First-principles data

BiLi2Rb (R-3m) | PBEsol+D3(BJ) (remark: doubtful: the gap is so narrow that the bands may be inverted) | electron effective mass: 0.09 m_e
Cd4BeSeTe4 (Imm2) | AK13 | electron effective mass: 0.20 m_e
Be2Zn2Te3Se (C2) | HLE16 (remark: doubtful) | electron effective mass: 0.34 m_e
MgPb4S5 (R-3m) | r2SCAN | electron effective mass: 0.28 m_e